Computed values

rev-vdW-DF2 gives the reaction SiHN(CH3)2* → N(CH3)2* + SiH* on Si/Ti-terminated C54-TiSi2(131) (axes a < b < c) a N-Si bond length in the transition state (breaking bond) of 2.37 angstrom, an imaginary frequency of the transition state (magnitude, rigid slab) of 137 1/cm, a net QTAIM charge on the adsorbate in the transition state of -0.47 e and a zero-point vibrational energy correction to the forward reaction barrier of -0.03 eV. rev-vdW-DF2 predicts that scission of surface-bound SiHN(CH3)2 into surface-bound N(CH3)2 and SiH on Mo(110) has a N-Si bond length in the transition state (breaking bond) of 2.48 angstrom, an imaginary frequency of the transition state (magnitude, rigid slab) of 106 1/cm, a net QTAIM charge on the adsorbate in the transition state of -0.54 e and a zero-point vibrational energy correction to the forward reaction barrier of -0.04 eV.